Simulation summary

zinc-blende InP in F-43m, S on P's site next to interstitial H, charge 0, atom: P with 4 In at 2.53 to 2.57 Å, 3.1 Å from the defect | HSE06 ΔSCF on r2SCAN geometries (remark: such values missed their lab check, which had only other elements; one k-point can split like atoms by about 0.3 eV) | ΔBE(P 2p) vs. defect-free bulk -0.14 eV